## Ca2GeP2(100) slab (Cmc21), film 5.7 angstroms in thickness
r²SCAN+D3(BJ) results
E_vac − E_F: 3.3 eV

## ZrRuCoGa (F-43m), (110) surface, 10.8 Å film
HSE06 results
electronic density of states near the Fermi level (within about 0.2 eV): 0.334 states/eV per atom

## Ni3ZnSi2 (P6/mmm), Co incorporated on the Ni sublattice (Co_Ni), substituted fraction x = 1/18
PBEsol results
substitution energy: 0.2 eV

## Fe4Ni3 (P-1), neutral Fe vacancy (V_Fe) (site 1 of 5), supercell size: 28 atoms, chemical potential limit: Fe-rich
HSE06 results
remark: doubtful: it includes the strain energy of another functional's geometry
formation enthalpy: 1.2 eV

## Pd9Ni2Te (P4/mmm), neutral Te on the Pd site (Te_Pd) (site 4 of 4), supercell of 24 atoms
PBEsol results
avg. 1NN radial relaxation around the defect (+ outward, − inward): 0.048 Å
maximum host-atom displacement: 0.242 Å

## PbSbO2I(100) slab (Cmcm), film 5.7 angstroms in thickness
HSE06 results
⟨d_NN⟩: 2.309 Å
z_max − z_min of the slab's atomic positions: 7.228 Å
minimum nearest-neighbour distance: 1.952 Å

## TiZnGa (P-6m2), (11-20) surface, 8.4 Å film
HSEsol results
remark: doubtful: it includes the strain energy of another functional's geometry
surface energy per unit area: 1.7 J/m^2

## Pb3CdSn2S6 (P-1), neutral Sn on the Pb site (Sn_Pb) (site 1 of 2), pure-element reservoirs, 36-atom supercell
WC results
remark: doubtful: it includes the strain energy of another functional's geometry
formation enthalpy: 0.2 eV

## Rb2InBiBr6 (R3)
DD-RSH-CAM results
calculated largest E_g near the Fermi energy: 2.471 eV
calculated highest occupied to lowest unoccupied eigenvalue gap: 2.471 eV

## Ti5Al2CN2 (R-3m), Bi substituting for Ti (next to 6 N), 1 in 20
HSE06 results
electronic density of states near the Fermi level (within about 0.4 eV): 0.344 states/eV per atom

## Co2GaGe2(0001) slab (P-3m1), film 4.7 angstroms in thickness
HSE06 results
electronic density of states near the Fermi level (within about 0.2 eV): 0.268 states/eV per atom

## ScIn2AlN4 (Amm2), neutral In vacancy (V_In), pure-element reservoirs, 32-atom supercell
PBEsol results
formation enthalpy: 6.4 eV

## Pb3Sn2Se4Te(11-20) slab (R3m), film 8.6 angstroms in thickness
HISS results
EA: 3.5 eV

## Pt2SSe2Te (Cm), Sb incorporated on the Te sublattice (Sb_Te) (site 2 of 2), 25% Sb doping
MS0 results
electronic density of states near the Fermi level (within about 0.4 eV): 0.180 states/eV per atom

## In6AlP7 (Cm), neutral In vacancy (site 3 of 3), 28-atom cell, from the pure elements
MACE-MPA-0 (machine-learned potential) results
formation enthalpy: 3.2 eV

## NiCu5 (P-3m1)
HSE12s results
calculated band-gap energy: 0.0 eV

## CdHgZnTe3 (P3m1)
r²SCAN+D3(BJ) results
remark: doubtful: it includes the strain energy of another functional's geometry
E_f: -0.4 eV per atom

## MgRh2Zn2(100) slab (P4/mbm), film 6.9 angstroms in thickness
PET-OMat-S (machine-learned potential) results
surface energy per unit area: 1.4 J/m^2

## LaCoPoO6(11-20) slab (P312), film 10.4 angstroms in thickness
PBEsol results
EA: 5.4 eV

## PdGaO2(11-20) slab (R-3m), film 7.3 angstroms in thickness
r2SCAN results
surface energy per unit area: 1.4 J/m^2

## MgScCu4 (F-43m)
r²SCAN+SOC results
electronic density of states near the Fermi level (within about 0.4 eV): 0.480 states/eV per atom

## HfZrSe10 (Amm2)
SevenNet-l3i5+D3(BJ) (machine-learned potential) results
volume per atom: 26 Å³ per atom

## VWTaC3(11-20) slab (P3m1), film 7.6 angstroms in thickness
r2SCAN results
⟨d_NN⟩: 2.026 Å
z_max − z_min of the slab's atomic positions: 6.338 Å
minimum nearest-neighbour distance: 1.862 Å

## BaOsCoO6(11-20) slab (P312), film 5.1 angstroms in thickness
HSE06 results
EA: 5.1 eV